Computed values

We ran rev-vdW-DF2 on Sr2Ca4TeSe2S3 (C2) (remark: doubtful: it includes the strain energy of another functional's geometry) and found that its excess enthalpy over a mechanical mixture of C2 Sr2Ca4TeSe5 and C2 Sr2Ca4TeS5 is 6.118 meV atom⁻¹.